Computed values

HgAsP (P3m1, #156) by GGA-PBEsol (remark: without LO-TO splitting) -> highest-frequency Γ mode without LO–TO splitting 416 cm-1
Ta3Nb5Pt2 (Amm2), +2.4% shear strain between [010] and [100] by r²SCAN (remark: without LO-TO splitting) -> highest-frequency Γ mode without LO–TO splitting 236 cm-1